Simulation summary

alpha-Al2O3 (space group R-3c), vanadium (V, which isn't a vacancy) on Al's site, net spin 0 μB at charge +2 and 1 μB at charge +1 | HSE06 (remark: such values missed their lab check) | emission FWHM at 0 K for electron capture in charge state +2 0.77 eV
Si0.5Ge0.5(100), with OH on each dimer's Si and H on its Ge, on alternate sides of the row, etch step (*Ge)(*GeH)(*Si)Si(OH) + HF(g) + HF(g) → (*Ge)(*GeH)(*Si)SiF + HF(g) + H2O(g) (HF replacing OH, with a second HF as the proton's relay), at a site where one Si atom starts bonded to O at 1.66, Si at 2.37, Ge at 2.39, Ge at 2.46 Å, 1.22 nm² cell | transition-state theory on ωB97M-V//r2SCAN+rVV10 with a CCSD(T) cluster correction (remark: r2SCAN+rVV10 missed its lab check on barriers; one random arrangement of the alloy) | log10 of the surface reaction rate constant in s⁻¹ at 25 °C, from the adsorbed state -2.6 | log10 of the surface reaction rate constant in s⁻¹ at 250 °C, from the adsorbed state 3.4 | log10 of the surface reaction rate constant in s⁻¹ at 600 °C, from the adsorbed state 6.6
In₂O₃ (amorphous), O atom (bonded to 3 In; 2.58 Å from the defect) at an O vacancy holding one H (charge +1; as H on metal; the missing O was bonded to 4 In; nearest metals In at 2.3 Å, In at 2.4 Å, In at 2.5 Å, In at 2.5 Å and In at 3.0 Å) | r2SCAN (remark: not checked against measurements; a learned potential made the glass; without the cell's charged background, about 0.2 eV higher per unit of positive charge; with the core hole its sign may differ) | O 1s binding energy shift in the initial-state approximation, relative to the O mean in the pristine film -0.33 eV | initial-state contribution to the O 1s binding energy shift, referenced to the same atom with no defect present 0.19 eV
monoclinic HfO2 (space group P21/c), Ta on Hf's site next to interstitial H, net spin 0 μB at charge +2 and 1 μB at charge +1, in a metastable form at charge +1 | r2SCAN (remark: one charge is never the lowest (negative U); the pair isn't bound at some charges; from an extrapolated curve; such barriers missed their lab check, and real ones can be far lower) | classical electron-capture energy barrier from the crossing of the configuration-coordinate curves, initial charge +2 0.01 eV | Marcus electron-capture barrier, q = +2 0.00 eV